DFT results

compound; system; functional; remark; result
AlN; substitutional titanium on the aluminum site, charge state q = 0, spin S = 1/2; GGA-PBEsol; -; "distance from Ti to N (the nearest N) 1.93 Å; distance from Ti to N (the 2nd to 3rd nearest N) 1.99 Å; distance from Ti to N (the 4th nearest N) 2.06 Å"
the reaction HCN* → CN* + H* on Al/Ni-terminated NiAl(110) precovered with 7.5 Al(CH3) per nm²; 0.94 nm² cell; harmonic transition-state theory on rev-vdW-DF2; "this method missed its lab check on clean surfaces' barriers; the barrier may be too high, as the path starts above the reactants' lowest state; the saddle has no imaginary mode on a rigid slab; the layer rearranges into a higher form than its reference, and a lower one may exist; may be too fast, as any rise to the separated fragments isn't counted"; log10 of the reaction probability per collision from the gas (300 °C, if the layer doesn't block it) -15.8
gaseous CoCl2(NH2); name: amidodichlorocobalt; ωB97X-D3(BJ); -; "Hirshfeld charge on the Co atom 0.38 e; Hirshfeld charge on each Cl atom -0.22 e; Hirshfeld charge on the amido ligand 0.06 e; Hirshfeld spin population on the Co atom 2.85; Hirshfeld spin population on each Cl atom 0.27; Hirshfeld spin population on the amido ligand 0.61"
wurtzite GaN alloyed with Ca and Si at 8.33% and 8.33% of the cation sites, respectively; fully relaxed, one Ga40Ca4Si4N48 SQS, uniform switching through the layered hexagonal (P6_3/mmc) structure; r²SCAN; not checked against measurements; "switching barrier 438.0 meV per formula unit; energy of the reversed state relative to the start, with the dopants left in place 0.5 meV per formula unit; spontaneous polarization (half the charge switched along c) 131.8 μC/cm²"
amorphous In-Ga-Zn-O (In:Ga:Zn = 2:1:1); "O atom (bonded to 1 In, 2 Ga and 1 Zn; 2.65 Å from the defect) at interstitial H (charge -1; as H on metal; nearest metals Zn at 1.6 Å, In at 2.1 Å, Ga at 2.7 Å, Zn at 2.8 Å and In at 3.2 Å)"; HSE06 on r2SCAN geometries; "such values missed their lab check; a learned potential made the glass; usually not the lowest form at this charge; the sign means little, as η is near 1"; quadrupole coupling C_Q of ¹⁷O -3.42 MHz
tetragonal (P42/nmc) ZrO2 with Al on 12.5% of the cation sites, Si on 6.25% of the cation sites and compensating vacancies on 3.12% of the O sites; stress-free, one quasi-random Zr26Al4Si2O62 cell; GGA-PBEsol; not checked against measurements; "shortest edge of the pseudocubic cell 5.000 Å; middle edge of the pseudocubic cell 5.015 Å; longest edge of the pseudocubic cell 5.159 Å"
an isolated pair of neutral Ca and Sn atoms; lowest electronic state found, relative to the separate atoms; scalar-relativistic r2SCAN; not checked against measurements; "interaction energy (0.6 Å apart) 1013.9 eV; interaction energy (0.7 Å apart) 592.4 eV; interaction energy (0.8 Å apart) 365.3 eV; interaction energy (0.9 Å apart) 237.6 eV; interaction energy (1 Å apart) 160.2 eV; interaction energy (1.1 Å apart) 110.0 eV"
gas-phase dissociative ionization e⁻ + c-C4H8 → C4H7⁺ (SMILES [CH]1CCC1) + H + 2 e⁻; parent molecule: cyclobutane; CCSD(T)//ωB97X-D3(BJ); -; thermochemical threshold energy at 0 K 11.14 eV
amorphous In-Ga-Zn-O (In:Ga:Zn = 10:1:1); In atom (bonded to 6 O at 2.09 to 2.31 Å), undefected host, quenched structure no. 4; r2SCAN with semicore states; "such values missed their lab check, which had only other elements; a learned potential made the glass"; quadrupole coupling C_Q of ¹¹⁵In -238 MHz
short-circuited Ru(0001)/Pca2_1-HfO2(111)/Ru(0001) heterostructure; monodomain layer 6 cation planes thick, abrupt junctions, hcp Ru strained to be commensurate with it, P taken as the difference from cubic fluorite; TASK on r2SCAN+rVV10 geometries; "the same calculation in r2SCAN+rVV10 missed its lab check; includes any change in the interface's bonding"; change in the electron barrier on polarization switching (pointing away from the electrode minus toward it) -0.22 eV
gaseous (benzene)(1,3-cyclohexadiene)ruthenium (Ru(C6H6)(chd)); "C atom (bonded to 2 H and 2 C; one of 2 alike), isolated molecule"; r2SCAN ΔSCF on r2SCAN+rVV10 geometries; its lab check passed, but lacked some of these elements; "core-level C 1s binding energy (from the vacuum level, calibrated to one measured line) 289.73 eV; core-level C 1s binding-energy shift (relative to C bonded to 4 H in gaseous CH4) -1.11 eV; initial-state part of the C 1s shift (relative to C bonded to 4 H in gaseous CH4) 0.09 eV; final-state (screening) part of the C 1s shift (relative to C bonded to 4 H in gaseous CH4) -1.20 eV"
amorphous InGaZnO4 (cooled at 3 K/ps); O atom (neighbours Ga at 1.85 Å (which has 4 O), Ga at 1.88 Å (5 O), Zn at 1.94 Å (4 O)), defect-free, quenched sample 1; LAK ΔSCF on r2SCAN geometries; "not checked against measurements; a learned potential made the glass"; core-level O 1s binding-energy shift (relative to its element's mean in the defect-free film) 0.56 eV